BaNiS2O8 [R-3] | SevenNet-0 (machine-learned potential) | shear modulus (Hill average): 28.07 GPa | Young's modulus (Hill average): 71.05 GPa | elastic constant C11: 104.4 GPa | elastic constant C12: 34.75 GPa | elastic constant C13: 33.95 GPa | elastic constant C33: 58.65 GPa
sodium gold gallium fluoride (Na2AuGaF6) [C2/m], lattice parameters set to Ag2AuGaF6 values | PET-MAD-S 1.6 (machine-learned potential) | shear modulus (Hill average): 17.97 GPa | Young's modulus (Hill average): 44.58 GPa | Poisson's ratio (Hill average): 0.240 | longitudinal speed of sound in a polycrystal: 3.220 km/s | transverse speed of sound in a polycrystal: 1.882 km/s | elastic Debye temperature: 258.0 K